{"compound": "Ga5AlN3Sb3", "space_group": "Cm, #8", "method": "optPBE-vdW", "remark": "doubtful: it includes the strain energy of another functional's geometry", "E_form [eV atom⁻¹]": -0.17}
{"compound": "intermetallic TaFeGa5", "space_group": "P4/mmm, #123", "method": "SOGGA", "E_form [eV atom⁻¹]": -0.19}